Computed values

According to VASP (PBEsol with hybrid band edges), WSe2 doped to 10^20.65 cm⁻³ with niobium, grown at 1100 °C in 10^−3 bar of hydrogen with the anion chemical potential a fraction 0.55 of the way from the anion-poor to the anion-rich limit, and subsequently annealed at 775 °C has a log10 of the holes per cm³ of 20.65, an acceptor level of 0.139 eV, a log10 of the solubility per cm³ of 20.86 and a supersaturation of -0.140 eV.

At the DFT code (r²SCAN) level, the 4H polytype of SiC containing 10^19.5 Al dopant atoms/cm³ after growth at 1725 °C in a 10^−1 bar hydrogen ambient with anion share 0.9 (remark: hydrogen from H2 or its compound with the anion, whichever gives it the lower chemical potential) shows a log10 of the holes per cm³ of 18.75, an acceptor level of 0.160 eV, a log10 of the solubility per cm³ of 20.19 and a supersaturation of -0.551 eV.

According to VASP (PBEsol with hybrid band edges), WS2, doped with 10^19 cm⁻³ Ta, grown at 525 °C with anion share 0.6 and 10^0 bar of hydrogen (remark: hydrogen from H2 or its compound with the anion, whichever gives it the lower chemical potential) has a log10 of the holes per cm³ of 17.64, an acceptor level of 0.203 eV, a log10 of the compensating charge per cm³ of 12.9 and a supersaturation of -0.430 eV.

According to VASP (PBEsol), Li- and S-doped ZnTe (N_Li = 10^16.3 cm⁻³, N_S = 10^20.7 cm⁻³, T_growth = 770 °C, anion share = 0.96) has a log10 of the holes per cm³ of 18.93, a log10 of the compensating charge per cm³ of 12.89 and a supersaturation of 0.0545 eV.

At the DFT code (r²SCAN) level, GaSe, doped with 10^16.6 cm⁻³ Mg and 10^16 cm⁻³ O, grown at 900 °C with anion share 1 shows a log10 of the holes per cm³ of 16.36, a log10 of the compensating charge per cm³ of 14.01 and a supersaturation of -0.0671 eV.

At the VASP (PBEsol with hybrid band edges) level, CuI:Se ([Se] = 10^18.3 cm⁻³, growth temperature 350 °C, anion share 0.6) shows a log10 of the holes per cm³ of 18.90 and a log10 of the compensating charge per cm³ of 18.44.

According to our DFT code (r²SCAN), SnSe:Na ([Na] = 10^20.03 cm⁻³, growth temperature 400 °C, anion share 1) has a log10 of the holes per cm³ of 20.05, a log10 of the compensating charge per cm³ of 14.24, a log10 of the solubility per cm³ of 20.18 and a supersaturation of -0.0532 eV.